Calculated properties

GGA-PBEsol run on vanadium(IV) oxide(100) [P1̄, #2], slab thickness = 4.6 Å finished: magnetization M = 0.33 μ_B/atom